Simulation summary

[HSE06 on r2SCAN geometries] amorphous indium-zinc oxide (1:3 In:Zn), Zn atom (bonded to 4 O; 3.95 Å from the defect) at an O vacancy (charge 0; the missing O was bonded to 1 In and 3 Zn; nearest metals Zn at 1.7 Å, Zn at 1.9 Å, In at 2.2 Å, Zn at 2.4 Å and Zn at 3.1 Å) (remark: such values missed their lab check; a learned potential made the glass; it may ionize in a larger cell): ⁶⁷Zn NMR quadrupolar coupling parameter C_Q = 20.4 MHz
[r2SCAN+rVV10//rev-vdW-DF2] SiCl2F2* → SiCl2F* + F* on the Si-terminated CoSi2(111) surface (remark: not checked against measurements): ΔEr (each adsorbed species calculated separately) = -0.60 eV
[r2SCAN+rVV10] Al(111) with 0.9 H per nm² on its terrace, etch step *AlH + *H → AlH2(g) (the Al is an adatom, and takes H from the terrace), 1.10 nm² cell (remark: the saddle may be that of another motion): Al-H separation at the saddle point (bond formed in the reaction) = 3.41 Å, Al–H separation at the saddle point (shortest of 3 bonds broken in the reaction) = 1.66 Å, Al–H separation at the saddle point (longest of 3 bonds broken in the reaction) = 2.98 Å, lower bound on the imaginary frequency of the transition state = 408 cm^-1
[scalar-relativistic ωB97M-V] K–Cd pair (neutral atoms, isolated), zero of energy at infinitely separated atoms, lowest electronic state obtained (remark: not checked against measurements): interaction energy at a separation of 1.2 Å = 64.13 eV, interaction energy at a separation of 1.3 Å = 44.56 eV, interaction energy at a separation of 1.4 Å = 31.25 eV, interaction energy at a separation of 1.5 Å = 22.15 eV, interaction energy at a separation of 1.6 Å = 15.92 eV, interaction energy at a separation of 1.8 Å = 8.605 eV
[ωB97M-V//ωB97X-D3(BJ)] gaseous Hf(OiPr), name: isopropoxohafnium (remark: spin-contaminated): Hf 5d character of the vertically ionized orbital = 88 %, fraction of the orbital vacated by vertical ionization not spanned by the occupied free-atom shells = 9 %, RMS radius of the vertically ionized orbital = 1.4 Å
[r2SCAN-D4/SMD//B3LYP-D4 with 12 explicit outer waters] the aqueous equilibrium [Pd(H2O)4]²⁺ + NO3⁻ ⇌ [Pd(NO3)(H2O)3]⁺ + H2O, ligand, in any protonation state: nitrate (remark: the same calculation in ωB97M-V/SMD missed its lab check; the method's mean absolute error on like measurements is 1.9 log units; a structure keeps a stray imaginary mode): log stability constant (log₁₀ K) at 25 °C = 2.3
[ωB97M-V//ωB97X-D3(BJ)] gaseous CH3NHC(CH2)CHC(O)CH3 (remark: not checked against measurements): ionization energy (adiabatic, cation rearranged) = 6.85 eV
[DD-r2SCAN] InGaZnO4 (P2/m, No. 10), osmium on the gallium site, cation-ordered structure, total magnetic moment 2 μB for q = +3 and 1 μB for q = +2 (remark: the carrier changes its orbital on the way; from an extrapolated curve; such barriers missed their lab check, and real ones can be far lower): classical electron-capture energy barrier from the crossing of the configuration-coordinate curves, initial charge +3 = 0.56 eV
[PBEsol on r2SCAN+rVV10 geometries] periodic (001) heterostructure of rutile-structured TiO2 and SnO2, 5 and 1 cation planes in turn, stress-free, space group Cmcm, the ideal rutile cell's axes a ≤ b (remark: not checked against measurements; the rutile cell can't hold a distortion that may lower it): mean Born dynamical charge of oxygen in the a direction = -2.92 e, mean Born effective charge Z*bb of O = -2.92 e, average Born effective charge of O along the c axis = -3.46 e
[r²SCAN] polar orthorhombic (Pca21) HfO2 with N on 3.12% of the anion sites and F on 3.12% of the anion sites, 0 GPa, relaxed Hf32O60N2F2 supercell, single domain, 1-axis on the long axis, 3-axis on the polarization vector as defined from cubic fluorite (remark: not checked against measurements): elastic constant C11 = 390 GPa, elastic constant C22 = 415 GPa, elastic constant C33 = 417 GPa, elastic constant C23 = 137 GPa, elastic constant C13 = 112 GPa, elastic constant C12 = 147 GPa
[RPBE] Mg segregant at the coincidence interface between Mo(110) and β-Si3N4(0001), solute coverage 1 atom per 1.05 nm², 15:2 coincidence cell, 19.5° rotation, Si3N4 strained 3.6% and 1.5% (remark: the same calculation in r2SCAN missed its lab check; an idealized interface, with no sites tried inside the Si3N4; the fracture surfaces are metastable): change in ideal work of separation per segregant atom, Rice-Wang thermodynamic model, segregant on the Mo fracture surface (negative if embrittling) = -0.07 eV
[r2SCAN+rVV10] MgCp2 adsorbed on bare RuAl(110), molecular adsorption, coverage 1.00 nm⁻² (remark: partly dissociated, with a bond stretched by over 18%; at best metastable, as a reacted form is lower in r2SCAN+rVV10): minimum Mg-Ru distance between adsorbate Mg and surface Ru = 2.71 Å, minimum C-Ru distance between adsorbate C and surface Ru = 2.31 Å, minimum H-Ru distance between adsorbate H and surface Ru = 1.87 Å, largest change in magnesium-carbon bond length on adsorption = 0.623 Å, largest change in carbon-hydrogen bond length on adsorption = 0.088 Å, largest adsorption-induced change in C-C bond length = 0.043 Å
[scalar-relativistic Hartree-Fock] Ge–Pt pair (neutral atoms, isolated), zero of energy at infinitely separated atoms, lowest electronic state obtained (remark: not checked against measurements; lacks spin-orbit coupling, which matters here): interaction energy at a separation of 1.6 Å = 9.654 eV, interaction energy at a separation of 1.8 Å = 1.941 eV, interaction energy at a separation of 2 Å = -0.670 eV
[r2SCAN-D4//ωB97X-D3(BJ)] gas-phase dissociative electron attachment e⁻ + Ni(NMe2)2 → Ni(NMe2)⁻ + NMe2 (remark: not checked against measurements; a ground state's spin is unsure): thermochemical threshold Eth(0 K) = 2.08 eV
[optB88-vdW//rev-vdW-DF2] reaction Ru(EtCp)(dmpd)* → Ru(dmpd)* + (EtCp)* on Ru(0001) precovered with 0.6 dmpd per nm², 1.59 nm² cell, dmpd: 2,4-dimethylpentadienyl (remark: the same calculation in rev-vdW-DF2 missed its lab check on clean surfaces' barriers; DFT didn't follow the whole path; the saddle is mainly another motion than the bond's breaking): activation energy from the adsorbed reactant = 1.19 eV
[scalar-relativistic r2SCAN] Li–W pair (neutral atoms, isolated), energetically lowest electronic state obtained: energy difference ΔE between the second-lowest and lowest electronic configurations found at a separation of 0.125 Å = 0.26 eV, energy difference ΔE between the second-lowest and lowest electronic configurations found at a separation of 0.15 Å = 0.37 eV, energy difference ΔE between the second-lowest and lowest electronic configurations found at a separation of 0.2 Å = 0.56 eV, energy difference ΔE between the second-lowest and lowest electronic configurations found at a separation of 0.25 Å = 0.65 eV, energy difference ΔE between the second-lowest and lowest electronic configurations found at a separation of 0.3 Å = 0.61 eV, energy difference ΔE between the second-lowest and lowest electronic configurations found at a separation of 0.35 Å = 0.28 eV
[RPBE] Ge dangling bond back-bonded to three Ge atoms near the Al2O3/Ge(001) interface, 0.7 Å into the Ge from interface 1, the upper (001) face of Ge against Al2O3, total charge 0, reaction: Ge-H → bare Ge + H in a nearby bond (remark: one path at one site in one model; the bonds that change differ from those named; may include a change elsewhere in the stack; more than one step, with one saddle converged; not checked against measurements): forward barrier height = 0.79 eV, energy of the transition state relative to the final state = 0.15 eV
[PBE0-D3(BJ) on r2SCAN+rVV10 geometries] amorphous Ta2O5, one Ar atom, at one cell's bottleneck, centred 1.24 Å from the nearest atom of the undisturbed glass, closest contact Ar to O 2.64 Å (remark: not checked against measurements; a learned potential made the glass; bonds of the glass change; one of the path's saddles is unconfirmed, so the barrier may be too low): bottleneck energy of the easiest permeation path through the glass, relative to the permeant in vacuum = 4.02 eV, percolation barrier for diffusion through the glass, measured from the deepest site = 3.31 eV
[r2SCAN+rVV10] polar orthorhombic Hf0.5Zr0.5O2 doped with 6.25% Al (cation-site basis) with both compensating (1.56%) and uncompensated (1.56%) vacancies on the O sites, 0 GPa, Hf15Zr15Al2O62 quasirandom supercell, single configuration, single domain, 1-axis on the long axis, 3-axis on the polarization vector as defined from cubic fluorite (remark: not checked against measurements): elastic constant C44 = 71 GPa, elastic constant C55 = 61 GPa, elastic constant C66 = 108 GPa
[harmonic transition-state theory on rev-vdW-DF2] the reaction MoF6* + SiI3* → MoF5* + SiFI3* on Si-terminated tetragonal MoSi2(112) (remark: this method missed its lab check on barriers; an adsorbate has partly split; only an estimate, as no saddle converged; further bonds break past the saddle): base-10 logarithm of the per-site reverse rate constant in s⁻¹ at 300 °C and unit coverages = -6.9
[rev-vdW-DF2 on r2SCAN+rVV10 geometries] one Mo atom on free-standing monolayer 1H-MoSe2 with one Mo vacancy (remark: not checked against measurements; leaving the opening costs more): trans-sheet penetration energy barrier measured from the deepest adsorption or binding site = 7.92 eV
[HSE06 on r2SCAN geometries] amorphous indium-gallium oxide (1:5 In:Ga), O atom (bonded to 3 Ga; 2.74 Å from the defect) at an O vacancy holding one H (charge -1; as H on metal; the missing O was bonded to 1 In and 2 Ga; nearest metals Ga at 1.9 Å, In at 2.0 Å, Ga at 2.4 Å, Ga at 3.4 Å and Ga at 3.6 Å) (remark: such values missed their lab check; a learned potential made the glass; metals trap two of the electrons, and in HSE06 such forms are almost never as stable as charge +1): ¹⁷O C_Q = 6.55 MHz
[r2SCAN+rVV10] amorphous SiO2 of low density, one Kr atom, at one cell's lowest site, centred 3.49 Å from the nearest atom of the undisturbed glass, closest contact Kr to O 3.51 Å, at rest (remark: the glass is a bond-switching model): highest harmonic vibrational wavenumber of the guest in the rigid glass = 30 cm^-1, harmonic vibrational frequency of the guest's 2nd highest mode with the glass atoms frozen = 20 cm^-1, ω_harm of the guest (3rd highest mode, fixed host) = 10 cm^-1
[ωB97M-V/SMD//B3LYP-D4] the aqueous cleavage of the Si-H bond of Si(SiH3)(CH3)(OH)-H (a cluster model of silicon with carbon) by HF2⁻, 3 further explicit waters, etchant at 1 mol/L, associative path (remark: this method missed its lab check; the change with temperature is unreliable): ΔG‡ at 80 °C (maximum rise in G from the reactants or any prior minimum) = 70.0 kJ mol⁻¹, per-bond log10 TST rate (rate in s⁻¹) for 1 M etchant at T = 80 °C = 2.5
[rev-vdW-DF2] I substituting for one Sc atom at a depth of 4.9 Å in Al/Sc-terminated Al3Sc(111): h_I above the clean-surface top atomic plane = -4.33 Å, off-site displacement of I = 0.79 Å, distance between I and the closest Al atom = 2.69 Å, distance between I and the closest Sc atom = 3.18 Å, q_Bader(I) = -1.30 e, maximum displacement of the host atoms = 0.47 Å
[harmonic transition-state theory on r2SCAN+rVV10//rev-vdW-DF2] reaction Al(CH3)(Cp)* → Al(CH3)* + (Cp)* on Al-terminated θ-CuAl2(001) (remark: the same calculation in rev-vdW-DF2 missed its lab check on barriers): base-10 logarithm of the per-site reverse rate constant in s⁻¹ at 300 °C and unit coverages = 8.8
[HSE06+D3(BJ)] S vacancy near the interface of an amorphous HfO2 layer on a MoS2 monolayer, 1.5 Å into monolayer MoS2 from interface 2, site bonded to 3 Mo (remark: one site in one model; a broken-symmetry spin state): net spin polarization N↑ − N↓ in charge state -1 = 1 μ_B, minimum molybdenum–molybdenum separation across the vacancy in the -1 charge state = 3.08 Å, largest local magnetic moment by Hirshfeld analysis, on Mo, charge state -1 = 0.63 μ_B
[r2SCAN ΔSCF on r2SCAN+rVV10 geometries] aminated m-HfO2(001) with 3.8 bridging NH2/nm² and 3.8 bridging OH/nm², C atom (bonded to 3 H and C) of intact adsorbed EtSH, adsorbate coverage of 0.95 per nm² (remark: not checked against measurements; the surface is metastable, as it has a lower form): C 1s BE shift referenced to C with 3 H and one C as bonded neighbours in ethanethiol vapour = -0.68 eV, initial-state part of the C 1s shift (relative to C bonded to 3 H and C in gaseous EtSH) = 0.47 eV, final-state (screening) part of the C 1s shift (relative to C bonded to 3 H and C in gaseous EtSH) = -1.15 eV
[RPBE//rev-vdW-DF2] atomic O overlayer on Si-terminated PtSi(011), with axes b < a < c, surface cell area 1.58 nm² (remark: not checked against measurements; the surface itself rearranges): average formation energy per adsorbate at a coverage of 5.1 nm⁻², relative to gas-phase O2 = -2.67 eV
[B2GP-PLYP-D3(BJ)//ωB97X-D3(BJ)] gas-phase dissociative electron attachment e⁻ + PhOMe → Ph⁻ + OCH3, parent molecule: anisole (remark: not checked against measurements): thermochemical threshold Eth(0 K) = 3.23 eV
[optB88-vdW//rev-vdW-DF2] (CH3)3CNH2 surface species on an Al3Ta(110) slab with aluminum termination (remark: the same calculation in rev-vdW-DF2 missed its lab check): surface binding energy of the adsorbate, Eb (negative if bound) = -1.23 eV, formation energy referenced to gas-phase CH4, NH3 and H2 = 1.37 eV
[HSE06 ΔSCF] model 2 of a 4H-SiC slab with SiO2-covered polar surfaces, Si atom (bonded to 4 C at 1.78 to 1.94 Å; 1.8 Å from the defect's centre; 1.3 Å into the 4H-SiC from the interface at the C face (000-1) of 4H-SiC) at a C dangling bond (backed by three Si) (charge -1; 0.8 Å into the 4H-SiC from the interface at the C face (000-1) of 4H-SiC) in a stack (remark: atoms' shifts narrowly missed their lab check; one small model of the interface; the frozen core made Si's shifts 12% too large in test molecules): Si 2p core-level shift (CLS) referenced to the average binding energy inside the 4H-SiC with the defect absent = -1.02 eV